* ruthenium oxide [#136], F<sub>i</sub> center, another low-energy site, F coordinated by 1 Ru and 6 O, 1.47 Å from the closest ideal O lattice site: DFT (r2SCAN) (remark: run without spin, though r2SCAN would give the crystal moments) shortest F-Ru interatomic distance 1.91 Å, shortest F-O interatomic distance 2.11 Å